Simulation summary

| Formula | Space group | Case | Functional | Remark | Result | experiment |
|---|---|---|---|---|---|---|
| tetragonal CrMoO4 | I4_1md, #109 | - | r2SCAN+U | - | largest site-resolved magnetic moment 2.41 μ_B; volume magnetization μ0M 0.73 T; FM stabilisation energy against the most favourable competing order 18 meV per magnetic atom | - |
| NaSr2NiCl3 | P4/mmm | - | HSE06 | - | calculated smallest direct gap 1.80 eV; calculated fundamental gap including spin–orbit effects 1.80 eV | - |
| cubic silver ditungstate (Ag2W2O7) | Fd-3m, #227 | - | r²SCAN | - | E_f -1.59 eV/atom | - |
| orthorhombic TiRhSi | Pnma, #62 | (110) surface plane | r²SCAN | - | work function φ 4.15 eV | - |
| LiMgBN2 | I-4m2 | start: r²SCAN | GW (G0W0@r2SCAN) | - | calculated energy band gap 4.94 eV | - |
| VCo2B4 | Immm | (010) surface, no spin | r²SCAN | - | work function φ 5.12 eV | - |
| Mg5Cr7O16 | C2221 | - | r²SCAN | - | incompressibility 184 GPa | - |
| orthorhombic Pd6Si | Cmcm, #63 | - | r²SCAN | - | net magnetic moment μ 0.00 μB/atom | - |
| tetragonal Ba5Zr4O12 | I4/mmm, #139 | - | r²SCAN | - | cell volume per atom 16.2 Å^3/atom | - |
| orthorhombic ErPdGa2 | Cmcm, #63 | (010) surface plane | RPBE | - | C adsorption energy (RPBE) 2.30 eV | - |
| monoclinic Ni5Pt10CuZn3Al | Pm, #6 | (11-3) surface plane | r²SCAN | on the first side of (11−3), O next to Al and Ni, H to Ni and Pt | energy of dissociatively adsorbed H2O with adjacent fragments, using the r²SCAN functional -1.14 eV | - |
| orthorhombic ZrIr2Pd2 | Cmmm, #65 | - | r²SCAN | - | net magnetic moment μ 0.00 μB/atom | - |
| tetragonal CsTa3Ni4Sb2 | P4/nmm, #129 | - | r2SCAN+rVV10 | - | cell volume per atom 22.5 Å^3/atom | - |
| orthorhombic CsTi2ZnSb5 | Cmmm, #65 | - | r2SCAN+rVV10 | - | G 14 GPa; Young modulus 37 GPa | - |
| cubic TaCu3Po4 | P-43m, #215 | elements: metals | r²SCAN | another defect is cheaper | energy cost of the most favourable interchange of two atoms of different species 2.73 eV | - |
| FeNiBeSi | F-43m | - | r²SCAN | - | cell volume per atom 9.7 Å^3/atom | - |
| hexagonal FeIr3 | P6_3/mmc, #194 | - | r²SCAN | - | ρ_calc 19.10 g cm⁻³; decomposition energy (negative if stable) 37 meV per atom; E_coh per atom 6.56 eV/atom; density of states at the Fermi level 0.82 per eV per atom | FeIr3 (chengdeite, Pm-3m): density 19.3 g/cm³ (X-ray density) |
| orthorhombic YInHfS4 | Cmcm, #63 | - | r²SCAN | - | net magnetic moment μ 0.00 μB/atom | - |
| Pb2MoO4(SO4) | I-4 | (100) surface | r2SCAN+rVV10 | - | surface formation energy 0.69 J/m^2 | - |
| monoclinic TiB2O5 | P2_1/c, #14 | - | r²SCAN | - | G 127 GPa; Young modulus 316 GPa | - |
| trigonal Ca9Sb2Te6 | P-31m, #162 | - | r2SCAN+rVV10 | - | incompressibility 34 GPa | - |
| monoclinic CaHf4Ge4 | P2_1/c, #14 | - | r²SCAN | - | G 60 GPa; Young modulus 152 GPa | - |
| rhombohedral NiV3O6 | R3, #146 | - | r²SCAN | - | largest site-resolved magnetic moment 1.51 μ_B; volume magnetization μ0M 0.36 T; Fermi-level spin polarization magnitude 100 %; FM stabilisation energy against the most favourable competing order -53 meV per magnetic atom | - |
| monoclinic AgAlSn2S4 | P2_1/c, #14 | In-for-Sn substitution | derived from HSE06, and from the study of a defect (r2SCAN+rVV10, against HSE06's band edges) | - | energy distance of the dopant acceptor level from the valence or conduction band edge, whichever is closer 0.97 eV | - |